Computed values

With PBEsol, we obtain for a S$_{O}$ center in Sr$_{2}$MgRhO$_{6}$ (space group R-3) (1 out of 18) (remark: not the ground state; doubtful: the cell isn't fully relaxed) a density of states within about 0.4 eV of the Fermi level of 0.466 states/eV per atom, a spin polarisation near the Fermi level of 2.82 %, a net spin moment of the cell of 2.562 μB and a largest spin moment on one atom of 1.075 μB.

Calculations on PtSi$_{2}$(100) surface (space group Pnnm) (11.3 Å thick film) with r2SCAN yield a work function of 4.91 eV.

With r2SCAN, we obtain for a Pt$_{Ti}$ center in MoSi2-type Ti$_{2}$Pd (1 out of 18) a substitution energy of -0.50 eV.

Calculations on Sc$_{3}$Ag$_{2}$Ga$_{4}$(001) surface (space group C2/m) (14.5 Å thick film) with HISS (remark: doubtful: it includes the strain energy of another functional's geometry) yield a surface energy of 1.17 J/m².